First-principles data

## NiPtSi<sub>2</sub> in Pmn2<sub>1</sub>, uniaxial ε_[010] = +1.5%, ε<sub>⊥</sub> = 0
MACE-MPA-0 (machine-learned potential) results
total energy per atom referenced to zero strain: 2.416 meV atom⁻¹
σ (uniaxial, tension positive): 3.646 GPa